Calculated properties

Cd2SbP2I (C2/c) / r2SCAN+rVV10 shifted to the HSE06 gap / refractive index extrapolated to infinite wavelength 3.01 / electronic part of the relative permittivity (ε_el) 9.09 / optical constant n at 589 nm 3.53 / long-wavelength birefringence 0.038 / birefringence Δn at 589 nm 0.123 / photon energy at which the direct absorption coefficient reaches 1 μm⁻¹ 2.35 eV
BaPb3S4 (Cmmm) / r2SCAN shifted to the HSE06 gap+SOC / refractive index extrapolated to infinite wavelength 3.40 / electronic part of the relative permittivity (ε_el) 11.6 / optical constant n at 589 nm 3.92 / long-wavelength birefringence 0.023 / birefringence Δn at 589 nm 0.149 / photon energy at which the direct absorption coefficient reaches 1 μm⁻¹ 0.88 eV
LiPbSeI (R3m) / r2SCAN+rVV10 shifted to the HSE06 gap / refractive index extrapolated to infinite wavelength 2.69 / electronic part of the relative permittivity (ε_el) 7.21 / optical constant n at 589 nm 2.96 / long-wavelength birefringence 0.027 / birefringence Δn at 589 nm 0.044 / photon energy at which the direct absorption coefficient reaches 1 μm⁻¹ 2.50 eV
sodium lanthanum tungsten oxide (NaLa2WO6) (P21/c) / r2SCAN+U shifted to the HSE06 gap / refractive index extrapolated to infinite wavelength 2.17 / electronic part of the relative permittivity (ε_el) 4.71 / optical constant n at 589 nm 2.24 / long-wavelength birefringence 0.072 / birefringence Δn at 589 nm 0.129 / photon energy at which the direct absorption coefficient reaches 1 μm⁻¹ 1.82 eV